Calculated properties

When a neutral Cd-site vacancy (site 1 of 2) in Cd₂SnGeAs₄ (space group I-4) (32-site supercell, all Δμ = 0 relative to the elemental phases) is calculated with r2SCAN (remark: doubtful), the formation energy E_f is 2.37 eV.